Computed values

Crystal	Space group	Functional	Result
CsBe$_{2}$Cl$_{5}$	C2, No. 5	r2SCAN+rVV10	field gradient Vzz (Cs) -3.57 ×10²¹ V/m²; field gradient's asymmetry (Cs) 0.84; quadrupole coupling size (Cs) 0.296 MHz; highest NQR line (Cs) 0.059 MHz; field gradient Vzz (Be) -0.28 ×10²¹ V/m²; field gradient's asymmetry (Be) 0.30
Ca2Zn4GaSi3	P-4m2	r²SCAN	field gradient Vzz (Ca) 1.18 ×10²¹ V/m²; field gradient's asymmetry (Ca) 0.30; quadrupole coupling size (Ca) 1.16 MHz; highest NQR line (Ca) 0.246 MHz; field gradient Vzz (Ga) -8.88 ×10²¹ V/m²; field gradient's asymmetry (Ga) 0.00